Simulation summary

Within r2SCAN meta-GGA, a substitutional Ge impurity at the Al site (GeAl) in alpha-aluminum(III) oxide in R-3c (N↑ − N↓ equivalent to 0 μB at q = +1 and 1 μB at q = 0) (remark: one charge is never the lowest (negative U); from an extrapolated curve; such values missed their lab check) is found to have an energy released on relaxing charge state 0 from the equilibrium geometry of charge state +1 to its own of 1.98 eV and a Huang-Rhys parameter for charge state 0, from the relaxed geometry of charge state +1 of 30. Within RPBE on r2SCAN+rVV10 geometries, a shorted capacitor of tetragonal (P4mm) BaTiO3 (001) between Pt(001) electrodes (17 cation planes thick, ending in BaO, fcc Pt strained to fit the film, abrupt single-domain model, with La in place of all the outermost cations at its top interface, polarized away from the top interface) (remark: not checked against measurements) is found to have a Δ(E_CBM − EF) at the top interface relative to the stoichiometric termination of 0.42 eV.